When Al4GaN2As3 (11-20) (R3m, rhombohedral) (7.3-Å-thick slab) is calculated with DFT-PBEsol (remark: doubtful: the cells may differ in a second way, such as a distortion that only some of them made, so their differences needn't come from the stated change), the specific surface energy is 0.2 J m-2.

We ran CHGNet 0.3.0 (machine-learned potential) on the (001) surface of IrInO4 (P21/c) (10.5 Å film) and found that its specific surface energy is 0.8 J m-2.

We ran r²SCAN+rVV10 on the (100) face of LiO3 (lithium ozonide) (Imm2, orthorhombic) (5.4-Å-thick slab) and found that its specific surface energy is 0.4 J m-2.

We ran r²SCAN+SOC on SrBa3 (001) (Cmcm, orthorhombic) (13.7-Å-thick slab) (remark: doubtful: it includes the strain energy of another functional's geometry) and found that its specific surface energy is 0.3 J m-2.

When SrCF (010) (C2/m, monoclinic) (8.1-Å-thick slab) is calculated with r²SCAN+rVV10, the specific surface energy is 0.8 J m-2.

We ran DFT-r2SCAN on Al3PAs2 (100) (C2, monoclinic) (5.9-Å-thick slab) and found that its specific surface energy is 1.0 J m-2.

We ran optPBE-vdW on CoMn2Cr (110) (P4/mmm, tetragonal) (4.0-Å-thick slab) (remark: doubtful: it includes the strain energy of another functional's geometry) and found that its specific surface energy is 2.5 J m-2.

We ran rigid-ion Morse (force field) on SnGeSiO6 (11-20) (P312, trigonal) (7.2-Å-thick slab) and found that its specific surface energy is 1.8 J m-2.

We ran SevenNet-0 (machine-learned potential) on Sn3Pd3Mg2 (11-20) (P63/mcm, hexagonal) (7.9-Å-thick slab) and found that its specific surface energy is 1.0 J m-2.

When the (100) surface of Hg3STe2 (I-4m2) (8.9 Å film) is calculated with PET-OMat-S (machine-learned potential), the specific surface energy is 0.1 J m-2.

When the (100) surface of YPtZnAl2 (I4mm) (10.2 Å film) is calculated with DFT-PBEsol, the specific surface energy is 1.5 J m-2.

We ran DFT-HSE06 on the (101) surface of Ag2Zn2Sn (P4/mbm) (10.7 Å film) (remark: doubtful: it includes the strain energy of another functional's geometry) and found that its specific surface energy is 0.5 J m-2.

We ran DFT (LDA) on Al5V4 (001) (I4/mmm, tetragonal) (5.3-Å-thick slab) (remark: doubtful: it includes the strain energy of another functional's geometry) and found that its specific surface energy is 2.0 J m-2.

We ran DFT-r2SCAN on WYB4 (010) (Pbam, orthorhombic) (17.4-Å-thick slab) and found that its specific surface energy is 2.7 J m-2.

We ran DFT-r2SCAN on the (100) surface of RbMnSe2 (I-4m2) (5.9 Å film) and found that its specific surface energy is 0.5 J m-2.

When GaZnHf4 (101) (P4/mcc, tetragonal) (8.1-Å-thick slab) is calculated with rev-vdW-DF2 (remark: doubtful: it includes the strain energy of another functional's geometry), the specific surface energy is 2.0 J m-2.

We ran PET-MAD-S 1.6 (machine-learned potential) on B4P2AsSb (010) (Cm, monoclinic) (5.0-Å-thick slab) and found that its specific surface energy is 1.5 J m-2.

We ran HSE12 on Ag3PSe4 (100) (Pmn21, orthorhombic) (15.7-Å-thick slab) (remark: doubtful: it includes the strain energy of another functional's geometry) and found that its specific surface energy is 0.2 J m-2.

When the (11-20) surface of CsPrS2 (R-3m) (8.4 Å film) is calculated with PBEsol+SOC (remark: doubtful: differences from other cells or methods may come from unequal k-meshes, smearings or other settings), the specific surface energy is 0.5 J m-2.

We ran DFT-HSE06 on the (001) surface of LaPb (I41/amd) (16.6 Å film) (remark: doubtful: it includes the strain energy of another functional's geometry) and found that its specific surface energy is 0.5 J m-2.

When NiMnCaP2 (100) (I-4m2, tetragonal) (5.7-Å-thick slab) is calculated with DFT-PBEsol, the specific surface energy is 1.7 J m-2.

We ran DFT (LDA) on IrRu2 (10-10) (P-3m1, trigonal) (4.7-Å-thick slab) and found that its specific surface energy is 3.5 J m-2.

When Zn3S2Se (110) (Cmc21, orthorhombic) (11.3-Å-thick slab) is calculated with vdW-DF2 (remark: doubtful: it includes the strain energy of another functional's geometry), the specific surface energy is 0.4 J m-2.

When the (11-20) face of Lu2O2Se (lutetium oxyselenide) (P63/mmc, hexagonal) (7.4-Å-thick slab) is calculated with DFT-r2SCAN, the specific surface energy is 1.1 J m-2.